crystal & space group & system & theory & remark & result \\
\hline
LuBi3O6 & R-3 & interstitial Ni & r2SCAN, against HSE06's band edges & - & position of the defect's donor level below E$_{CBM}$ 1.47 eV; acceptor ionization energy 2.64 eV; distance of the deepest charge transition level from the closer band edge 1.47 eV \\
SrGe2 & P-3m1 & (01-11) surface & r2SCAN & on (01−11), next to Ge and Sr & E$_a$(H$_2$* dissociation, r2SCAN) 0.92 eV; r2SCAN H$_2$(g) dissociative chemisorption barrier 0.817 eV; E$_{ads}$(dissociated H$_2$, adjacent fragments, r2SCAN) -0.15 eV; r2SCAN transition-state energy for H$_2$ dissociation 0.82 eV \\